First-principles data

Compound  Symmetry  System  Method  Remark  Result
Ru(10-11) with adsorbed CCHCHCHC  -  -  rev-vdW-DF2  -  net Bader charge on the adsorbate -1.09 e; work function change on adsorption (one adsorbate per 0.93 nm²) -0.60 eV; highest harmonic wavenumber of the adsorbate 3059 cm-1
rearranged form of amorphous InGaZnO4 with OH, after replacing 3.4 OH per nm² by F  -  removal of one surface atom as InF3(g), 1.16 nm² cell  HSE06//r2SCAN+rVV10  not checked against measurements; an upper bound; one patch of a glass that a learned potential made  removal energy (at the easiest site found, with any ligands taken from the surface) 5.38 eV
bare HfO2(001) (monoclinic, rearranged, 5.7 HBr adsorbed per nm²)  -  reaction HBr(g) → HBr(surface, split or whole), 1.05 nm² cell  r2SCAN+rVV10  not checked against measurements; a rebuilt layer, which a real surface needn't reach  mean reaction energy (from zero up to this coverage) -1.78 eV; mean reaction energy (from 2.8 per nm² up to this coverage) -1.39 eV
Al3Sc  #221  unsupported Ø 0.93 nm nanowire with [111] axial orientation, made, 28 atoms per repeat, as Al21Sc7  DFT (r2SCAN)  not checked against measurements; magnetic here, unlike the bulk, perhaps spuriously  excess energy over the bulk crystal (0 K) 0.777 eV/atom; excess energy per nominal surface area (0 K) 1.69 J/m²
zinc blende GaAs  #216  (N_As + V_As) complex, in its lowest form at each charge  DD-r2SCAN  -  relaxation volume (charge +1, Fermi level at the valence band top) -35.2 Å³; relaxation volume (charge +1, Fermi level at the conduction band bottom) -17.1 Å³; slope of the formation energy with tensile biaxial strain in the (001) plane (charge +1, Fermi level at the valence band top, minimum over orientations) 112 meV/%; slope of the formation energy with tensile biaxial strain in the (001) plane (charge +1, Fermi level at the valence band top, maximum over orientations) 264 meV/%; slope of the formation energy with tensile strain under uniaxial stress along [110] (charge +1, Fermi level at the valence band top, minimum over orientations) 27 meV/%; slope of the formation energy with tensile strain under uniaxial stress along [110] (charge +1, Fermi level at the valence band top, maximum over orientations) 190 meV/%
two-atom system of uncharged Fe and Sb in free space  -  lowest electronic state found, classical scattering by the repulsive part of the potential, by centre-of-mass energy  scalar-relativistic CCSD(T)  not checked against measurements; less sure, as one determinant describes the pair poorly  momentum-transfer cross section (at 100 eV) 4.48 Å²; momentum-transfer cross section (at 300 eV) 2.80 Å²
Ti(N(CH3)2)3 adsorbed on N/Ti-terminated TiN(100)  -  -  rev-vdW-DF2  this method missed its lab check  formation energy (against Ti(s), CH4(g), NH3(g) and H2(g)) 2.24 eV
dissociation of adsorbed CH3NHC into adsorbed CH3NC and H on Cu(111)  -  -  optB88-vdW//rev-vdW-DF2  the same calculation in rev-vdW-DF2 missed its lab check  activation barrier from the adsorbed reactant 1.47 eV
monoclinic ZrO2  #14  point defect Pt_Zr, in the growth that favours it most, with chemical potentials relative to the elements of 0 eV for Pt and -9.04 eV for Zr  r2SCAN with HSE06 band edges  not checked against measurements  formation energy with Fermi level in mid gap 1.46 eV
L12 NbRu3  Pm-3m  (001) top surface, current along [100], single crystal with fully diffuse surfaces  r2SCAN + a Boltzmann size-effect model  not checked against measurements; its bulk resistivity comes from a calculation that missed its lab check  thin-film resistivity at 295 K (5 nm thick) 18.3 μΩ cm; thin-film resistivity at 295 K (10 nm thick) 15.6 μΩ cm; thin-film resistivity at 295 K (20 nm thick) 14.1 μΩ cm
the first intermediate in the aqueous cleavage of the Si-O bond of Si(OH)3-OB(OH)3⁻ (a cluster model of borosilicate glass) by water (helped by H3PO4)  -  3 further explicit waters, etchant at 1 mol/L, associative path; at this point: adduct  B3LYP-D4/C-PCM  -  Si-O distance (bond to the leaving group) 1.769 Å
gas-phase reaction SiCl(CH3)3 + cyclo[CH2SiH2CH2SiH2] → Si(CH3)3(CH2SiH2CH2SiH2Cl)  -  second reactant: a molecular model of a carbosilane ring of two Si; surface modeled: a low-k organosilicate  transition-state theory with Eckart tunneling on PBE0-D3(BJ)//ωB97X-D3(BJ)  not checked against measurements; another of the model's groups binds in the highest saddle, which may lie too low  log10 of the rate constant in cm³ molecule⁻¹ s⁻¹ (100 °C, high-pressure limit) -42.5; log10 of the rate constant in cm³ molecule⁻¹ s⁻¹ (200 °C, high-pressure limit) -36.8; log10 of the rate constant in cm³ molecule⁻¹ s⁻¹ (300 °C, high-pressure limit) -33.0; log10 of the rate constant in cm³ molecule⁻¹ s⁻¹ (400 °C, high-pressure limit) -30.4
5-layer stack of WS2 in AbA BaB CbC BcB CbC stacking  -  sites lettered from the bottom, anions in capitals  optB86b-vdW  not checked against measurements  valence band maximum relative to the vacuum above -5.314 eV; conduction band minimum relative to the vacuum above -4.227 eV
amorphous SiO2 with 4.1 Si-CH3 per nm²  -  surface Si atom (bonded to 3 O, and to Cl of the adsorbate; 1.3 Å below the adsorbate-free surface's top heavy atom) beside reacted SiCl4 (split into Cl3Si (on O) and Cl (on Si)), coverage 0.69 per nm²  PBEsol ΔSCF on r2SCAN+rVV10 geometries  its lab check passed, but had no case like this; one small patch, and a learned potential made the glass; other products may be lower  core-level Si 2p3/2 binding energy (from the vacuum level of the adsorbate-free surface, calibrated to one measured line) 107.84 eV; core-level Si 2p3/2 binding-energy shift (relative to the substrate's own line) 0.00 eV
bare tungsten(110)  -  reaction ZrCl4 → ZrCl3* + Cl* at a full inhibitor layer of aniline (bound by aniline → C6H6N* + ½ H2; 2.0 per nm²), less one molecule per cell,, 1.48 nm² cell  optB88-vdW//r2SCAN+rVV10  not checked against measurements  transition-state energy (relative to the separated reactants) -3.18 eV; activation barrier (from the adsorbed state) 0.27 eV; reaction energy (from the separated reactants to the adsorbed products) -3.17 eV
cleavage of the Si–O bond by aqueous HF2⁻ in the Si(OH)3-OSiH3 cluster model of SiO2  -  4 further explicit waters, etchant at 1 mol/L, associative path  ωB97M-V/C-PCM//B3LYP-D4  this method missed its lab check; the change with temperature is unreliable  log10 of the Eyring rate per bond in s⁻¹ (80 °C, 1 mol/L of etchant) 2.8